Simulation summary

Compound & Space group & Case & Functional & E_ads of COOH (r2SCAN) [eV] & E_ads of HCOO (r2SCAN) [eV] & r2SCAN adsorption energy difference (COOH minus HCOO) [eV] \\
\hline
SrAu5Cd & I-4m2 & (110) surface & r²SCAN & -1.35 & -2.29 & 0.941 \\
YMgCo2Ni2 & Imm2 & (010) surface, slab: large & r²SCAN & -2.60 & -3.39 & 0.791 \\
Fe₆AlGe & No. 123 & (112) surface plane & r²SCAN & -1.49 & -2.04 & 0.546 \\
orthorhombic NiGe & No. 62 & (012) surface plane, slab: large & r²SCAN & -0.92 & -1.86 & 0.941 \\
ErFe4Ge2 & Pnnm & (110) surface & r²SCAN & -1.66 & -3.41 & 1.756 \\